Computed values

OH-terminated 4H-SiC(0001), one OH per outermost Si atom, ordered monolayer of the aminosilane C15H36N2Si (O-H* + R-SiMe2(NMe2) → O-SiMe2R* + HNMe2, R = 11-aminoundecyl), surface density 3.05 molecules per nm², 1 in each cell by optB88-vdW on rev-vdW-DF2 geometries (remark: not checked against measurements; on the hexagonally stacked one of this polytype's two terraces) → monolayer formation energy per molecule from the uncoated substrate and the vapor (negative values favorable) -1.48 eV
β-Si3N4(0001) with 6.0 OH and 6.0 NH per nm², ordered monolayer of the silanetriol C7H10O3Si (O-H* + R-Si(OH)3 → O-Si(OH)2R* + H2O, R = benzyl), 2 molecules per nm², 1 per cell by optB88-vdW on rev-vdW-DF2 geometries (remark: not checked against measurements; the silanes aren't cross-linked; the uncoated surface has a lower, rebuilt form) → monolayer formation energy per molecule from the uncoated substrate and the vapor (negative values favorable) -1.18 eV
unmodified RuO₂ (110) surface, ordered monolayer of the alcohol C12H26O (R-OH → RO* + H*, R = dodecyl, H* on a surface anion), surface density 5.1 molecules per nm², 2 in each cell by optB88-vdW on rev-vdW-DF2 geometries (remark: not checked against measurements; r2SCAN+rVV10's magnetism here may be an artefact; protons moved, so the layer isn't quite the equation's product; without spin, though the layer may be magnetic) → monolayer formation energy per molecule from the uncoated substrate and the vapor (negative values favorable) -2.78 eV
bare Ni(111) surface, ordered monolayer of the thiol C11H24OS (R-SH → RS* + ½ H2, R = 11-hydroxyundecyl), surface density 5.5 molecules per nm², 2 in each cell by BEEF-vdW on rev-vdW-DF2 geometries (remark: not checked against measurements) → monolayer formation energy per molecule from the uncoated substrate and the vapor (negative values favorable) -1.90 eV, substrate work function before coating 5.28 eV
bare Cu(110) surface, ordered monolayer of the thiol C10H5F17S (R-SH → RS* + ½ H2, R = 1H,1H,2H,2H-perfluorodecyl), surface density 2.79 molecules per nm², 1 in each cell by rev-vdW-DF2 (remark: not checked against measurements; without the metal adatoms that real thiolates bind; a thicker slab binds a little more weakly) → monolayer formation energy per molecule from the uncoated substrate and the vapor (negative values favorable) -2.18 eV, ΔE_rxn per unit area (vs uncoated surface + gas, negative if exothermic) -6.1 eV/nm²
bare Ir(111) surface, ordered monolayer of C6H6O (R-OH → RO* + ½ H2, R = phenyl), surface density 5.24 molecules per nm², 2 in each cell by rev-vdW-DF2 (remark: not checked against measurements; a thicker slab probably binds a little more strongly) → monolayer formation energy per molecule from the uncoated substrate and the vapor (negative values favorable) -0.21 eV, ΔE_rxn per unit area (vs uncoated surface + gas, negative if exothermic) -1.1 eV/nm²
bare Rh(111) surface, ordered monolayer of the phosphonic acid C7H9O3P (R-PO(OH)2 → RPO3H* + ½ H2, R = benzyl), surface density 4.6 molecules per nm², 2 in each cell by r2SCAN+rVV10 on rev-vdW-DF2 geometries (remark: not checked against measurements) → monolayer formation energy per molecule from the uncoated substrate and the vapor (negative values favorable) -2.03 eV, substrate work function before coating 5.25 eV
clean wurtzite ZnO(101̄0) slab, ordered monolayer of the carboxylic acid C9H18O2 (R-COOH → RCOO* + H*, R = octyl, H* on a surface anion), surface density 2.98 molecules per nm², 1 in each cell by optB88-vdW on rev-vdW-DF2 geometries (remark: not checked against measurements) → monolayer formation energy per molecule from the uncoated substrate and the vapor (negative values favorable) -3.29 eV
bare MgO(100), ordered monolayer of the sulfonic acid C8H18O3S (R-SO3H → RSO3* + H*, R = octyl, H* on a surface anion), 3.79 molecules per nm², 1 per cell by optB88-vdW on rev-vdW-DF2 geometries (remark: not checked against measurements) → monolayer formation energy per molecule from the uncoated substrate and the vapor (negative values favorable) -2.72 eV
unmodified TiN (100) surface, ordered monolayer of the alcohol C12H26O (R-OH → RO* + ½ H2, R = dodecyl), surface density 3.2 molecules per nm², 2 in each cell by r2SCAN+rVV10 on rev-vdW-DF2 geometries (remark: not checked against measurements) → monolayer formation energy per molecule from the uncoated substrate and the vapor (negative values favorable) -2.46 eV, substrate work function before coating 2.79 eV
bare Pt(111), ordered monolayer of the thiol C2H6S (R-SH → RS* + ½ H2, R = ethyl), 4.28 molecules per nm², 2 per cell by rev-vdW-DF2 (remark: not checked against measurements) → monolayer formation energy per molecule from the uncoated substrate and the vapor (negative values favorable) -1.63 eV, ΔE_rxn per unit area (vs uncoated surface + gas, negative if exothermic) -7.0 eV/nm², substrate work function before coating 5.99 eV
unmodified TiC (100) surface, ordered monolayer of the thiol C6H6S (R-SH → RS* + ½ H2, R = phenyl), surface density 3.06 molecules per nm², 2 in each cell by optB88-vdW on rev-vdW-DF2 geometries (remark: not checked against measurements) → monolayer formation energy per molecule from the uncoated substrate and the vapor (negative values favorable) -1.25 eV
unmodified NiAl (110) surface, ordered monolayer of the sulfonic acid C18H38O3S (R-SO3H → RSO3* + ½ H2, R = octadecyl), surface density 3.46 molecules per nm², 2 in each cell by optB88-vdW on rev-vdW-DF2 geometries (remark: not checked against measurements) → monolayer formation energy per molecule from the uncoated substrate and the vapor (negative values favorable) -4.06 eV
bare Ta(110) surface, ordered monolayer of the phosphonic acid C11H26NO3P (R-PO(OH)2 → RPO3H* + ½ H2, R = 11-aminoundecyl), surface density 4.35 molecules per nm², 1 in each cell by rev-vdW-DF2 (remark: not checked against measurements) → monolayer formation energy per molecule from the uncoated substrate and the vapor (negative values favorable) -3.97 eV, ΔE_rxn per unit area (vs uncoated surface + gas, negative if exothermic) -17.3 eV/nm², substrate work function before coating 4.98 eV
uncovered (110) surface of SnO₂ with the rutile structure, ordered monolayer of the phosphonic acid C6H6F9O3P (R-PO(OH)2 → RPO3H* + H*, R = 1H,1H,2H,2H-perfluorohexyl, H* on a surface anion), surface density 3.11 molecules per nm², 2 in each cell by BEEF-vdW on rev-vdW-DF2 geometries (remark: not checked against measurements; sensitive to the slab's thickness; a proton has passed between the heads, so the equation gives their average form) → monolayer formation energy per molecule from the uncoated substrate and the vapor (negative values favorable) -3.10 eV
bare (101) surface of anatase TiO₂, ordered monolayer of C6H6O (R-OH → RO* + H*, R = phenyl, H* on a surface anion), surface density 5.17 molecules per nm², 2 in each cell by optB88-vdW on rev-vdW-DF2 geometries (remark: not checked against measurements) → monolayer formation energy per molecule from the uncoated substrate and the vapor (negative values favorable) -1.27 eV
bare θ-TaN(0001), ending in Ta, ordered monolayer of the amine C12H27N (R-NH2 → RNH2*, R = dodecyl), surface density 3.84 molecules per nm², 2 in each cell by r2SCAN+rVV10 on rev-vdW-DF2 geometries (remark: not checked against measurements; the uncoated surface has a lower, rebuilt form) → monolayer formation energy per molecule from the uncoated substrate and the vapor (negative values favorable) -2.20 eV
unmodified HfO₂(001) in the monoclinic phase, ordered monolayer of the carboxylic acid C7H5F9O2 (R-COOH → RCOO* + H*, R = 1H,1H,2H,2H-perfluorohexyl, H* on a surface anion), surface density 1.9 molecules per nm², 1 in each cell by optB88-vdW on rev-vdW-DF2 geometries (remark: not checked against measurements; the surface may rebuild to a lower form; includes a rearrangement of the surface) → monolayer formation energy per molecule from the uncoated substrate and the vapor (negative values favorable) -3.64 eV
bare Ag(111) surface, ordered monolayer of the phosphonic acid C6H6F9O3P (R-PO(OH)2 → RPO3H* + ½ H2, R = 1H,1H,2H,2H-perfluorohexyl), surface density 2.78 molecules per nm², 1 in each cell by r2SCAN+rVV10 on rev-vdW-DF2 geometries (remark: not checked against measurements) → monolayer formation energy per molecule from the uncoated substrate and the vapor (negative values favorable) -1.80 eV, substrate work function before coating 4.53 eV
H-terminated Si(111) (one H per surface Si atom), ordered monolayer of the alkene C9H10 (Si-H* + R-CH=CH2 → Si-CH2CH2R*, R = benzyl), surface density 5.21 molecules per nm², 2 in each cell by r2SCAN+rVV10 on rev-vdW-DF2 geometries (remark: not checked against measurements) → monolayer formation energy per molecule from the uncoated substrate and the vapor (negative values favorable) -1.52 eV
bare Au(111), ordered monolayer of the phosphonic acid C10H6F17O3P (R-PO(OH)2 → RPO3* + H2, R = 1H,1H,2H,2H-perfluorodecyl), 2.75 molecules per nm², 1 per cell by optB88-vdW on rev-vdW-DF2 geometries (remark: not checked against measurements; without the herringbone reconstruction) → monolayer formation energy per molecule from the uncoated substrate and the vapor (negative values favorable) -0.01 eV
unmodified RuAl (110) surface, ordered monolayer of the amine C12H27N (R-NH2 → RNH2*, R = dodecyl), surface density 5.32 molecules per nm², 2 in each cell by rev-vdW-DF2 (remark: not checked against measurements; r2SCAN+rVV10's magnetism here may be an artefact) → monolayer formation energy per molecule from the uncoated substrate and the vapor (negative values favorable) -1.84 eV, ΔE_rxn per unit area (vs uncoated surface + gas, negative if exothermic) -9.8 eV/nm², substrate work function before coating 4.94 eV
unmodified ZrO₂(001) in the monoclinic phase, ordered monolayer of the alcohol C10H5F17O (R-OH → RO* + H*, R = 1H,1H,2H,2H-perfluorodecyl, H* on a surface anion), surface density 2.48 molecules per nm², 2 in each cell by optB88-vdW on rev-vdW-DF2 geometries (remark: not checked against measurements; the surface may rebuild to a lower form) → monolayer formation energy per molecule from the uncoated substrate and the vapor (negative values favorable) -3.24 eV
unmodified AlN (101̄0) surface, ordered monolayer of the phosphonic acid C11H23O3P (R-PO(OH)2 → RPO3H* + H*, R = undec-10-enyl, H* on a surface anion), surface density 4.32 molecules per nm², 2 in each cell by BEEF-vdW on rev-vdW-DF2 geometries (remark: not checked against measurements; protons moved, so the layer isn't quite the equation's product; the molecules pull a cation off the surface, and may etch it) → monolayer formation energy per molecule from the uncoated substrate and the vapor (negative values favorable) -5.93 eV